Simulation summary

FeTiIrO6 (P-31c) | r²SCAN+U | nearest-neighbour bond length d(Ir–O): 1.96 Å | nearest-neighbour bond length d(Ti–O): 1.96 Å | nearest-neighbour bond length d(Fe–O): 2.03 Å
LiTl2MnCl6 (P-3m1) | r²SCAN+U+rVV10 | density of states at the Fermi level with spin-orbit coupling: 0.27 per eV per atom